First-principles data

## Mo substituting for Si at the metastable form of the coincidence interface of tetragonal MoSi2(110) with O-terminated α-quartz SiO2(0001), substituting on the most open Si site, one antisite atom per 1.59 nm², matched at 9:7 surface cells, rotated by 19°, SiO2 strained by 4.4% and 4%
r2SCAN results
remark: not checked against measurements; an idealized interface, with no sites tried inside the SiO2; the partner has distorted; the clean interface may be only metastable; the host has moments that may be an artifact
E_seg relative to a substitutional site in bulk MoSi2 (negative if bound): -1.95 eV

## gas-phase dissociative ionization e⁻ + MeSH → SMe + H⁺ + 2 e⁻, parent molecule: methanethiol
r2SCAN-D4//ωB97X-D3(BJ) results
remark: not checked against measurements
thermodynamic threshold (T = 0 K): 17.15 eV

## amorphous HfO2 with 6.7 OH per nm², reaction O-H* + BuCN → O-(BuCN·H)* (BuCN = pentanenitrile), 1.19 nm² cell, gas at 10 Pa
transition-state theory on rev-vdW-DF2//r2SCAN+rVV10 results
remark: this method missed its lab check on sticking probabilities; one patch of a glass that a learned potential made; the product can fall back, so it assumes a further step that takes 1 s
lg(r_net / s⁻¹) per site, competing pathways excluded, T = 150 °C: -7.1
lg(r_net / s⁻¹) per site, competing pathways excluded, T = 250 °C: -7.3
lg(r_net / s⁻¹) per site, competing pathways excluded, T = 350 °C: -8.6
lg(r_net / s⁻¹) per site, competing pathways excluded, T = 450 °C: -9.6

## amorphous In-Ga oxide (In:Ga = 1:5), O atom (bonded to 3 Ga; 3.75 Å from the defect) at interstitial H (charge +1; as a hydroxyl; nearest metals Ga at 2.3 Å, Ga at 2.4 Å, Ga at 2.5 Å, Ga at 2.8 Å and Ga at 3.4 Å)
LAK on r2SCAN geometries results
remark: such values missed their lab check; a learned potential made the glass; includes a lasting rearrangement of the glass
nuclear quadrupole coupling constant C_Q of ¹⁷O: 5.77 MHz

## In-Ga-Zn oxide (amorphous, 2:1:2 metal atomic ratio), O atom (neighbours Ga at 1.80 Å (which has 4 O), In at 2.11 Å (5 O), In at 2.17 Å (5 O); 1.6 Å from the defect) at an O vacancy (charge +2; the missing O was bonded to 2 In, 1 Ga and 1 Zn; nearest metals Zn at 2.0 Å, Ga at 2.4 Å, In at 2.4 Å, In at 2.4 Å and Zn at 3.2 Å), broadening of 1 eV, energy axis shifted so the ZnO peak matches experiment
r2SCAN with half a core hole results
remark: not checked against measurements; a learned potential made the glass; includes a lasting rearrangement of the glass
X-ray absorption cross-section σ at O K-edge peak 1 of 4: 1.08 Mb
σ_peak (O K-edge, 2nd of 4 peaks): 1.09 Mb
absolute height of the 3rd of 4 oxygen K-edge absorption peaks: 0.59 Mb
O K-edge XAS peak cross-section (peak 4 of 4): 0.63 Mb

## diamond cubic silicon (Fd-3m), oxygen in an interstitial position paired with a substitutional zinc atom (O(i)–Zn(Si)), charge -1, spin 1/2, about Cs symmetry, nucleus: Zn with 4 Si at 2.34 to 2.48 Å, part of the defect, 2.48 Å from the atom with the most spin
HSE06 results
quadrupole coupling constant of ⁶⁷Zn: 41.8 MHz
EFG asymmetry (Vxx − Vyy)/Vzz: 0.19
Voronoi atomic spin population ρ: 0.145 electrons
s contribution to the site's PAW-sphere spin magnetisation: -0.001 electrons
p-orbital spin population in the atom's PAW sphere: 0.065 electrons
d-projected spin magnetization within the atom's PAW sphere: 0.013 electrons

## monolayer h-BN, reaction Hf(NMe2)4 → Hf(NMe2)3* + NMe2* (dissociative adsorption), simulation cell of area 1.35 nm²
r2SCAN+rVV10 results
energy of the slab's highest occupied state with respect to vacuum prior to reaction: -6.42 eV
E_LUMO of the slab vs. vacuum (before the step): -0.82 eV

## amorphous In-Ga oxide (In:Ga = 1:1), Ga atom (bonded to 4 O at 1.84 to 1.89 Å) (the higher in coupling of 2 such), defect-free, quenched sample 4
HSE06 on r2SCAN geometries results
remark: such values missed their lab check; a learned potential made the glass
⁷¹Ga quadrupole coupling constant (C_Q): 14.9 MHz

## In-Ga-Zn oxide (amorphous, 1:3:6 metal atomic ratio), O atom (bonded to 1 Ga and 2 Zn; 3.10 Å from the defect) at interstitial H (charge -1; as a hydroxyl; nearest metals Ga at 2.4 Å, Zn at 2.5 Å, Zn at 2.6 Å, Zn at 2.7 Å and Ga at 2.9 Å)
r2SCAN results
remark: such values missed their lab check; a learned potential made the glass; metals trap two of the electrons, and in HSE06 such forms are almost never as stable as charge +1; includes a lasting rearrangement of the glass; the sign means little, as η is near 1
nuclear quadrupole coupling constant C_Q of ¹⁷O: 4.34 MHz
electric-field-gradient (EFG) asymmetry η: 0.91

## O segregant at the Ti-terminated Al(111)/TiN(111) coincidence interface, interfacial solute density of one atom per 0.90 nm², 13:12 surface cells in coincidence at 16.1°, TiN side strained by -1.7% and -1.7%
PBEsol results
remark: the same calculation in r2SCAN missed its lab check; an idealized interface, with no sites tried inside the TiN; the fracture surfaces are metastable; the conductor would break within itself first
free-surface minus interface segregation energy per solute atom (Rice-Wang, negative = embrittling), with the solute on the Al fracture surface: -0.58 eV

## gas-phase reaction SiH3OCH(CH2N(CH3)2)(CH3) → SiHOCH(CH2N(CH3)2)(CH3) + H2
RPBE//PBE0-D3(BJ) results
remark: not checked against measurements
enthalpy of reaction at 298 K: 106.2 kJ mol⁻¹

## amorphous SiO2 film surface with an areal OH density of 4.1/nm², reaction Mo(CO)6 → Mo(CO)5* + CO at a full inhibitor layer of acetic acid (bound by AcOH + OH* → C2H3O2* + H2O; 3.4 per nm²), supercell area of 1.45 nm²
HSE06-D3(BJ)//r2SCAN+rVV10 results
remark: not checked against measurements; one patch of a glass that a learned potential made; the slab has a lower form
saddle-point energy relative to the isolated reactants: 0.77 eV
activation energy from the adsorbed state: 1.51 eV
ΔETS = ETS(with inhibitor) − ETS(without inhibitor), best site on each surface: 0.52 eV
energy of the adsorbed products relative to the separated reactants: 0.43 eV
ΔE_rxn (separated reactants → separated products): 0.65 eV

## amorphous In-Zn-O with In:Zn = 1:2, O atom (neighbours Zn at 2.00 Å (which has 4 O), In at 2.08 Å (5 O), In at 2.10 Å (6 O), Zn at 2.39 Å (5 O); 2.55 Å from the defect) at an O vacancy holding two H (charge 0; as two H on metals; the missing O was bonded to 2 In and 2 Zn; nearest metals Zn at 1.9 Å, In at 2.1 Å, In at 2.2 Å, Zn at 3.0 Å and Zn at 3.3 Å)
r2SCAN results
remark: such values missed their lab check; a learned potential made the glass; the sign means little, as η is near 1
nuclear quadrupole coupling constant C_Q of ¹⁷O: -4.41 MHz
electric-field-gradient (EFG) asymmetry η: 0.94

## Cl⁻-induced Sn–O bond scission in the SnO2 model cluster Sn(OH)3-OSn(OH)3 in water, 1 M etchant, 3 more waters treated explicitly, bond from the metal to the incoming group forms first
PBE0-D3(BJ)/SMD//B3LYP-D4 results
remark: this method missed its lab check; the metal has fewer neighbors than in many solids, so may react far more easily than its film; the metal may hold too few waters; ωB97M-V's barriers on metals are below measured ones; forms with a further bridge, which can be much lower, were left out
largest free energy barrier at 25 °C measured from the reactants or any preceding minimum: 41.1 kJ mol⁻¹
decadic logarithm of the Eyring–Polanyi rate per bond in s⁻¹ at 25 °C with etchant at 1 mol dm⁻³: 5.6

## NH3 attack on a Si(OSiH3)2(OH)-OSiH3 cluster representing SiO2 with Si–O bond rupture in aqueous medium, with 3 extra explicit water molecules and 1 M etchant, via an associative route
ωB97M-V/SMD//B3LYP-D4 results
remark: this method missed its lab check
electronic energy of the pre-reaction complex with respect to the separated reactants: -54.1 kJ mol⁻¹
electronic energy of the Si–N bond-forming first transition state with respect to the separated reactants: -14.6 kJ mol⁻¹
electronic energy of INT1 (adduct) relative to the isolated reactants: -42.2 kJ mol⁻¹
ΔEel(TS2, Si–O formation) vs. separated reactants: -7.6 kJ mol⁻¹
electronic energy of the second reaction intermediate (adduct) measured from the reactants at infinite separation: -16.8 kJ mol⁻¹
electronic energy change from the separate reactants to transition state 3 (2 hydrogen transfers): 24.2 kJ mol⁻¹

## α-AlF3(01-12) + 1 AlF3, reaction AlCl2* + F* → AlFCl2(g) at the added Al atom (originally bonded to 5 F), cell area 1.92 nm²
HSE06-D3(BJ)//r2SCAN+rVV10 results
remark: not checked against measurements; a state may be metastable
desorption energy of the etching product: 2.91 eV

## CaAuAl (Pnma), DFT-r2SCAN optimised structure, b0 < a0 < c0
LAK + Boltzmann transport with a constant mean free path results
remark: the same calculation in r2SCAN missed its lab check
Hall carrier density at 295 K from the absolute value of the average Hall coefficient: 58.3 ×10²² cm⁻³
Hall mobility per nm of mean free path at 295 K: 0.0528 cm2/V·s

## nickel monoaluminide (Pm-3m), F at a vacancy trap on the Ni sublattice, F coordinated by 2 Al
RPBE on rescaled r2SCAN geometries results
remark: not checked against measurements
ZPE-uncorrected E_bind(F_i–vacancy) with attraction taken as positive: 1.94 eV
F–vacancy binding energy (relative to interstitial F, positive for attraction, with r2SCAN ZPE correction): 1.96 eV

## reaction MoCp(NO)* → Mo(NO)* + (Cp)* on Mo(110)
RPBE//rev-vdW-DF2 results
remark: the path may rise further; only an estimate, as no saddle converged
transition-state energy relative to the adsorbed reactant: 1.24 eV

## CH3CHO on Ir(211)
rev-vdW-DF2 results
remark: this method missed its lab check
adsorption energy ΔE_ads (exothermic negative): -1.67 eV
formation energy relative to CH4(g), H2O(g) and H2(g): 0.88 eV

## bare Ru(0001), bis(ethylcyclopentadienyl)ruthenium adsorbed on a full inhibitor layer of bis(dimethylamino)dimethylsilane (bound by SiMe2(NMe2)2 → SiC6H17N2* + ½ H2; 1.9 per nm²), less one molecule per cell,, 1.57 nm² cell
r2SCAN+rVV10 results
nearest-neighbor distance from the molecule's H to surface Ru: 2.92 Å
height of the precursor Ru atom above the topmost heavy atom of the undisturbed layer: 0.3 Å
sum of the Bader net atomic charges over the adsorbed molecule: -0.09 e

## gas-phase dissociative ionization e⁻ + Zr(CF3)(OMe)3 → Zr(OMe)3 + CF3⁺ + 2 e⁻
ωB97M-V//ωB97X-D3(BJ) results
remark: not checked against measurements
thermodynamic threshold (T = 0 K): 12.24 eV

## Cu substituting for Ru at the Σ9 (221)[1-10] symmetric tilt grain boundary in CsCl-type RuAl, one solute atom per 0.80 nm²
RPBE results
remark: not checked against measurements
solute-induced change in the work of separation per solute atom in the Rice-Wang model, lowest-energy site on either fracture surface (negative = embrittling): -1.18 eV

## amorphous Ga-Zn-O with Ga:Zn = 1:5, Zn atom (bonded to 4 O at 1.90 to 2.04 Å), sample 1, generated by quenching, no defect introduced
r2SCAN with semicore states results
remark: such values missed their lab check; a learned potential made the glass
⁶⁷Zn quadrupole coupling constant (C_Q): -20.4 MHz

## an antiparallel bilayer of PtSe2 on SnS2 sliding from AbC AcB to AbC BaC stacking, sites lettered from the bottom, anions in capitals, strained to a common lattice
LDA results
remark: not checked against measurements
cell parameter a: 3.649 Å

## bilayer of a-La2O3 on top of a-HfO2, mean line of the regular O atoms inside the amorphous HfO2 in a stack
PBEsol on HSE06 geometries results
remark: one small model of the interface
SD of the initial-state O 1s CLS over atomic sites: 0.23 eV

## amorphous In-Ga-Zn oxide (In:Ga:Zn = 10:1:1), O atom (bonded to 4 In; 3.18 Å from the defect) at interstitial H (charge -1; as a hydroxyl; nearest metals In at 2.4 Å, In at 2.5 Å, In at 2.6 Å, In at 2.9 Å and In at 3.1 Å)
r2SCAN results
remark: such values missed their lab check; a learned potential made the glass; it may ionize in a larger cell; metals trap two of the electrons, and in HSE06 such forms are almost never as stable as charge +1
nuclear quadrupole coupling constant C_Q of ¹⁷O: 2.34 MHz
electric-field-gradient (EFG) asymmetry η: 0.26

## amorphous Ta2O5 with 4.7 OH per nm², reaction O-H* + TiCl4 → O-TiCl3* + HCl (first ligand exchange), 1.27 nm² cell
HSE06-D3(BJ)//r2SCAN+rVV10 results
remark: not checked against measurements; one patch of a glass that a learned potential made
E_ads before reaction (negative = bound): -1.39 eV
ΔE_rxn from the separated reactants to the separated products: -0.89 eV
energy of the separated products relative to the separated reactants, at the best site found: -1.08 eV
E_rxn with the gaseous product still adsorbed, relative to the separated reactants: -1.36 eV
desorption energy of the volatile product: 0.48 eV

## the aqueous cleavage of the Si-N bond of Si(OH)3-NH2 (a cluster model of silicon nitride) by acid hydrolysis with H3O⁺, 4 further explicit waters, etchant at 1 mol/L, associative path
ωB97M-V/C-PCM//B3LYP-D4 results
remark: this method missed its lab check; ωB97M-V's Si-N barriers are far below those from measured etch rates
largest free energy barrier at 25 °C measured from the reactants or any preceding minimum: 27.8 kJ mol⁻¹
decadic logarithm of the Eyring–Polanyi rate per bond in s⁻¹ at 25 °C with etchant at 1 mol dm⁻³: 7.9

## lanthanum–gadolinium co-doped tetragonal HfO2 (P42/nmc), on 6.25% and 6.25% of cation sites respectively, with 3.12% of O sites vacant as compensation, σ = 0, single SQS configuration, Hf28La2Gd2O62
r2SCAN+rVV10 results
remark: not checked against measurements; the tetragonal cell is distorted, and is tetragonal only on average
ε∞ (mean): 4.68

## gas-phase dissociative electron attachment e⁻ + 1,4-C6H4F2 → C6H4F (SMILES Fc1cc[c]cc1) + F⁻, parent molecule: 1,4-difluorobenzene
PBE0-D3(BJ)//ωB97X-D3(BJ) results
remark: not checked against measurements
thermodynamic threshold (T = 0 K): 2.14 eV

## sinoite (disilicon dinitride oxide), hydrogen in an interstitial position (H(i)), charge -1, C1 symmetry, local vibrational mode: the highest of 2, mainly a stretch of Si-H
r2SCAN results
harmonic wavenumber: 1989 cm^-1
harmonic frequency with the defect's H replaced by D: 1427 cm^-1
wavenumber ν̃ in the harmonic approximation (Si-30 replacing one Si-28 atom 1.52 Å away from the defect's H): 1988 cm^-1